First-principles data

| formula | symmetry | case | functional | remark | surface energy γ [J m-2] | measured |
|---|---|---|---|---|---|---|
| InGaN2(11-20) surface | P3m1 | 5.0 Å film | PBE+D4 | doubtful: it includes the strain energy of another functional's geometry | 1.71 | - |
| rhodium sesquioxide(0001) surface | R-3c | 6.9 Å film | DFT-PBEsol | - | 1.52 | - |
| CrB-type nickel monoboride(001) surface | - | 8.9 Å film | DFT-PBE | doubtful: it includes the strain energy of another functional's geometry | 2.44 | - |
| gold(111) surface | Fm-3m | 9.5 Å film | PET-MAD-S 1.6 (machine-learned potential) | - | 0.84 | Au (Fm-3m): mean surface energy = 1.4 J/m² (solid-vapor) |
| LiCoAs(001) surface | P4/nmm | 18.2 Å film | DFT-PBE | doubtful: it includes the strain energy of another functional's geometry | 0.37 | - |
| Au2Cu2InSn | I4mm | (100) surface, 8.0 Å film | DFT-PBEsol | - | 1.02 | - |
| ZnSiN2 | R-3m | (11-20) surface, 8.5 Å film | DFT-PBEsol | - | 2.07 | - |
| Pb4SnS4Se(100) surface | I4mm | 4.3 Å film | DFT-PBE | - | 0.16 | - |